Crystal	Space group	Case	Method	Remark	Result
LaZrGe	No. 139	Ga at the Ge position, 1/10 substitution	PET-MAD-S 1.6 (machine-learned potential)	-	substitution energy 0.92 eV
Pd$_{3}$AuZn$_{4}$	No. 123	-	r²SCAN	-	lattice constant a 2.925 Å; lattice constant c 13.43 Å
MnTe4	P4/mcc	-	GGA-PBEsol	not the ground state	elastic constant C44 -9.27 GPa; highest zone-centre vibration of the computed cell 164.4 cm⁻¹; largest spin moment on one atom 3.025 μB
Lu2Zr2O7	C2/m	-	HISS	-	calculated smallest direct gap 6.754 eV
MnCl$_{2}$Br$_{2}$	No. 2	Bi at the Mn position, 1/6 substitution	PBEsol+DMFT	-	largest lasting moment of a d shell in the paramagnet 3.263 μB; largest instantaneous moment of a d shell 3.478 μB
trinickel nitride	No. 182	P at the N position, 1/6 substitution	r²SCAN	-	density of states within about 0.4 eV of the Fermi level 0.626 states/eV per atom
chalcopyrite CuBSe$_{2}$	-	Hg at the B position, 1/8 substitution	r2SCAN+D3(BJ)	-	calculated widest gap near the Fermi level 1.790 eV; calculated gap between filled and empty levels 0.000 eV
Cu$_{3}$Sn	No. 194	-	HISS	-	density of states within about 0.4 eV of the Fermi level 0.199 states/eV per atom
hexagonal Sb$_{2}$Te	-	Sn at the Sb position (site 1 of 3), 1/24 substitution	r2SCAN+D3(BJ)	-	substitution energy 0.07 eV
Fr$_{2}$NaFeCl$_{6}$	No. 225	(110) slab, slab thickness = 11.0 Å	r²SCAN	-	ionization potential 6.59 eV
Co$_{21}$B$_{6}$Sn$_{2}$	No. 225	Mn at the Co position (12-fold site), 1/21 substitution	GGA-PBEsol	-	density of states within about 0.4 eV of the Fermi level 1.223 states/eV per atom; spin polarisation near the Fermi level -17.60 %; net spin moment of the cell 11.94 μB; largest spin moment on one atom 2.087 μB
W$_{3}$Mo$_{3}$RuIr	No. 146	neutral Ru-on-Ir antisite, 32-atom simulation cell	GGA-PBEsol	-	density of states within about 0.4 eV of the Fermi level 0.997 states/eV per atom
CaRu$_{2}$P$_{2}$	No. 139	Sr at the Ca position, 1/5 substitution	PET-OMat-S (machine-learned potential)	-	substitution energy 0.23 eV
WPt6Zn	P4/mmm	neutral Zn vacancy, 32-atom cell, from the pure elements	vdW-DF2	-	formation energy 1.23 eV
La$_{4}$HfAs$_{5}$	No. 79	Zn at the As position (next to 2 Hf and 4 La), 1/15 substitution	HSE	-	substitution energy 3.24 eV
CuSn$_{3}$O$_{4}$	No. 107	-	PBEsol+DMFT	-	largest lasting moment of a d shell in the paramagnet 0.844 μB; largest instantaneous moment of a d shell 0.941 μB
ordered PbS$_{0.5}$Se$_{0.5}$	No. 47	Cl at the Se position (site 2 of 2), 1/6 substitution	HSE	-	substitution energy 0.06 eV
InAl$_{2}$Sb$_{3}$	No. 9	(010) slab, slab thickness = 6.7 Å	HLE17	-	electron affinity 5.05 eV
Mn3Fe5	R-3m	-	BLYP	not the ground state; doubtful	density of states within about 0.4 eV of the Fermi level 1.621 states/eV per atom
Sr2Cu4AsSb3	P-4m2	neutral Sr vacancy, 30-atom cell	vdW-DF-cx	-	density of states within about 0.4 eV of the Fermi level 0.346 states/eV per atom
TiNb2Ru3	P-3m1	(10-10) surface, 11.4 Å film	r2SCAN+D3(BJ)	-	surface energy 2.87 J/m2
ordered Ga$_{1.5}$Al$_{1.5}$NP$_{2}$	No. 6	Ge at the Ga position (next to 3 N), 1/6 substitution	r²SCAN	-	lattice constant a 6.247 Å; lattice constant b 3.674 Å; lattice constant c 8.813 Å; mean distance from the doped site to its 3 nearest neighbours 2.150 Å; change in volume per atom 1.004 %
ordered Rb$_{0.5}$K$_{0.5}$CuH$_{2}$	No. 216	-	GGA-PBEsol	-	electron effective mass 0.23 m_e
Rh$_{3}$Ga	No. 59	(100) slab, slab thickness = 8.7 Å	r²SCAN	-	mean distance to the nearest neighbour 2.639 Å; distance between the film's outermost nuclei 6.628 Å; shortest distance between two atoms 2.628 Å